Within rev-vdW-DF2, the band of the symmetric C-H stretch of CH3 bonded to O (one mode per cell) at the reacting site after the step O-H* + Hf(MeCp)2Me(OMe) → O-Hf(MeCp)Me(OMe)* + MeCpH on α-cristobalite SiO₂(101) surface with 4.9 single silanol groups per nm² (in-plane cell area of 1.6 nm²) (remark: not checked against measurements; the product may have lower forms) is found to have an IR intensity per cell with the field normal to the surface of 3.8 km/mol.